Task: estimate the revM06 result for BaCa2Mg6Sb6 (#162) (remark: doubtful: it includes the strain energy of another functional's geometry).
Answer: energy of mixing from CaMg2Sb2 and BaMg2Sb2 in the P-3m1 structure 17.72 meV/atom